Calculated properties

Calculations on PbSbO2I (I4mm) with optB86b-vdW yield a formation enthalpy of -1.15 eV per atom.
With DFT (r2SCAN), we obtain for MgPdIn (F-43m) a formation enthalpy of -0.49 eV per atom.
With DFT-PBEsol, we obtain for intermetallic MgZrHg6 (Fm-3m) a formation enthalpy of -0.17 eV per atom.
Calculations on NaBr2(ClO2) (C2) with DFT (r2SCAN) yield a formation enthalpy of -0.44 eV per atom.
With r²SCAN+rVV10, we obtain for ThTe (P63/mmc) a formation enthalpy of -1.25 eV per atom.
Calculations on the sodium calcium silver antimonide NaCa3Ag2Sb3 (Amm2) with hybrid DFT (HSE06) yield a formation enthalpy of -0.84 eV per atom.
Calculations on the titanium aluminum silicide TiAl2Si (I-4m2) with DFT-PBEsol yield a formation enthalpy of -0.45 eV per atom.
Calculations on the lutetium indium gallium oxide Lu3In2Ga7O18 (Cm) with DFT (r2SCAN) yield a formation enthalpy of -2.46 eV per atom.